When CsCrP2Se7 in C2 (+1% uniaxial strain along [100], other dimensions held) is calculated with PBE0, the calculated energy band gap is 2.81 eV.
When cuprite (red copper oxide) (-1.5% uniaxial strain along [111]) is calculated with GW (G0W0@LDA), the calculated energy band gap is 1.35 eV. In experiments on unstrained Cu2O (cuprite, Pn-3m), the band gap is 2.1 eV.
When Ni3Pb2S2 in R-3m is calculated with B3LYP, the calculated energy band gap is 0.00 eV.
When Cu2InAlO4 in P-3m1 (-0.8% biaxial strain in the (0001) plane) is calculated with RPBE, the calculated energy band gap is 0.77 eV.
When titanium orthosilicate in F-43m (on the lattice of ZrSiO4) is calculated with DFT-LDA, the calculated energy band gap is 3.55 eV.
When Ga2AsSb in R3m is calculated with r2SCAN+rVV10, the calculated energy band gap is 0.00 eV. As measured, GaAs0.5Sb0.5 (alloy, F-43m) has a band gap of 0.81 eV.
When Sc2AgSn in F-43m is calculated with DFT-LDA, the calculated energy band gap is 0.00 eV.
We ran vdW-DF-C09 on Nb2MnFe in P4/mmm and found that its calculated energy band gap is 0.00 eV.